First-principles data

DFT (r2SCAN) predicts that ilmenite-type ZnGeO3 (R-3) has a density ρ of 6.26 g/cm³, a formation energy ΔEcp relative to the most competing phases of 16 meV atom⁻¹ and a cohesive energy of 4.53 eV per atom. DFT (r2SCAN) predicts that HfZr2O6 (P21/c) has a density ρ of 7.35 g/cm³, a formation energy ΔEcp relative to the most competing phases of 73 meV atom⁻¹ and a cohesive energy of 7.55 eV per atom. r2SCAN+rVV10 gives NaDySe2 (R-3m) a density ρ of 5.70 g/cm³ and a formation energy ΔEcp relative to the most competing phases of -156 meV atom⁻¹. DFT (PBE) predicts that CsCl-type osmium monosilicide has a density ρ of 14.00 g/cm³, a formation energy ΔEcp relative to the most competing phases of 34 meV atom⁻¹, a cohesive energy of 6.81 eV per atom and a DOS at the Fermi level of 0.15 per eV per atom. Experimentally, it has a density of 13.98 g/cm³ (CsCl type). PBE+U predicts that MnO₅V₂ (C2/c) has a density ρ of 4.44 g/cm³. DFT (PBE) gives CaNiSb (P213) a density ρ of 5.18 g/cm³, a formation energy ΔEcp relative to the most competing phases of 101 meV atom⁻¹, a cohesive energy of 3.69 eV per atom and a DOS at the Fermi level of 0.29 per eV per atom. r2SCAN+U predicts that CrCuF₆K (P4mm) has a density ρ of 3.56 g/cm³. DFT (PBE) gives SSe₂Ta₆Zr (P4/nmm) a density ρ of 11.41 g/cm³, a formation energy ΔEcp relative to the most competing phases of 41 meV atom⁻¹, a cohesive energy of 6.90 eV per atom and a DOS at the Fermi level of 0.55 per eV per atom. DFT (r2SCAN) gives Ca₂CdS₄Sn (Pmm2) a density ρ of 3.98 g/cm³, a formation energy ΔEcp relative to the most competing phases of 58 meV atom⁻¹ and a cohesive energy of 4.03 eV per atom. r2SCAN+U predicts that MgFe5O8 (F-43m) has a density ρ of 4.70 g/cm³ and a formation energy ΔEcp relative to the most competing phases of 28 meV atom⁻¹. DFT (r2SCAN) predicts that FeKS₅Sc₂ (P3m1) has a density ρ of 2.99 g/cm³ and a cohesive energy of 4.75 eV per atom. r2SCAN+rVV10 predicts that Br₆In₂Ti (R-3) has a density ρ of 4.70 g/cm³, a formation energy ΔEcp relative to the most competing phases of 11 meV atom⁻¹ and a cohesive energy of 3.21 eV per atom. DFT (r2SCAN) gives ilmenite-type manganese metagermanate (R-3) a density ρ of 5.60 g/cm³, a formation energy ΔEcp relative to the most competing phases of -12 meV atom⁻¹ and a cohesive energy of 5.02 eV per atom. In experiments on MnGeO3 (orthopyroxene, Pbca), the density is 4.777 g/cm³ (calculated from lattice constants, X-ray diffraction). DFT (r2SCAN) predicts that CoKO₂ (I-42d) has a density ρ of 3.70 g/cm³, a formation energy ΔEcp relative to the most competing phases of 5 meV atom⁻¹ and a cohesive energy of 4.27 eV per atom. When CoKO2 (tetragonal, P4/nmm) is measured, the density is 3.65 g/cm³ (powder, directly measured, not X-ray density). r2SCAN+rVV10 gives zinc-blende cadmium sulphide (F-43m) (non-spin-polarized) a density ρ of 4.79 g/cm³ and a cohesive energy of 2.99 eV per atom. Experimentally, CdS (cubic, F-43m) has a density of 4.82 g/cm³. Experimentally, CdS (phase not stated) has a cohesive energy of 132 kcal/mol (four-coordinate structure). DFT (r2SCAN) gives Na3VO4 (I-43m) a density ρ of 3.05 g/cm³, a formation energy ΔEcp relative to the most competing phases of 86 meV atom⁻¹ and a cohesive energy of 4.67 eV per atom. Measurements on Na3VO4 (cubic) find a density of 2.722 g/cm³. DFT (r2SCAN) gives AlCOY (P6₃mc) a density ρ of 4.46 g/cm³, a formation energy ΔEcp relative to the most competing phases of 23 meV atom⁻¹ and a cohesive energy of 6.38 eV per atom. DFT (r2SCAN) gives Ti2BeB4 (Immm) a density ρ of 3.80 g/cm³, a formation energy ΔEcp relative to the most competing phases of 562 meV atom⁻¹, a cohesive energy of 5.81 eV per atom and a DOS at the Fermi level of 0.27 per eV per atom. DFT (r2SCAN) gives Rb2UF6 (Cmcm) a density ρ of 5.46 g/cm³, a formation energy ΔEcp relative to the most competing phases of 9 meV atom⁻¹ and a cohesive energy of 5.00 eV per atom. DFT (r2SCAN) predicts that AlB2-type uranium diboride has a density ρ of 12.90 g/cm³, a cohesive energy of 6.55 eV per atom and a DOS at the Fermi level of 0.656 per eV per atom. When it is measured, the density is 12.73 g/cm³ and the cohesive energy is 6.22 eV per atom (derived from formation enthalpy at 298 K). DFT (PBE) gives La₃Mn₂O₁₂Ta₂ (P1) a density ρ of 6.97 g/cm³, a formation energy ΔEcp relative to the most competing phases of 75 meV atom⁻¹, a cohesive energy of 6.71 eV per atom and a DOS at the Fermi level of 0.21 per eV per atom. DFT (r2SCAN) predicts that K₃S₂Tl (Pn-3m) has a density ρ of 3.21 g/cm³ and a cohesive energy of 2.79 eV per atom. DFT (r2SCAN) gives L12 CoNi₃ (Pm-3m) a density ρ of 9.20 g/cm³, a cohesive energy of 4.66 eV per atom and a DOS at the Fermi level of 1.114 per eV per atom. r2SCAN+U predicts that Mn₃O₈Ti₃ (P4₃2₁2) has a density ρ of 4.46 g/cm³ and a formation energy ΔEcp relative to the most competing phases of 16 meV atom⁻¹.